[optB88-vdW//r2SCAN+rVV10] amorphous SiO2 with 4.1 OH per nm², (benzene)(1,3-cyclohexadiene)ruthenium adsorbed on a full inhibitor layer of (dimethylamino)trimethylsilane (bound by SiMe3(NMe2) + H* → SiC3H9* + C2H7N; 2.8 per nm²), less one molecule per cell,, 1.45 nm² cell (remark: not checked against measurements; one patch of a glass that a learned potential made; the slab has a lower form): molecular adsorption energy (negative if bound) = -0.91 eV